Calculated properties

| Compound | Symmetry | System | Theory | Remark | Mass-weighted displacement ΔQ between the charge states (0/-1) [amu^½ Å] | Largest displacement of an atom between the charge states (0/-1) [Å] |
|---|---|---|---|---|---|---|
| 4H-SiC | P63mc | Ge on Si's site next to interstitial H, on the quasi-cubic site of Si, net spin 1 μB at charge 0 and 0 μB at charge -1 | DD-r2SCAN | one charge is never the lowest (negative U); the pair isn't bound at some charges | 1.12 | 0.15 |